According to r2SCAN+rVV10, the band of the bend of OH bonded to Si (3 modes per cell) at the reacting site after the step O-H* + HfCl4 → O-HfCl3* + HCl on a-SiO2 surface at a coverage of 4.1 OH/nm² (1.5 nm² per periodic cell) (remark: one small patch, and a learned potential made the glass; the product may have lower forms) has a relative contribution of the named vibration to the band of 68 %.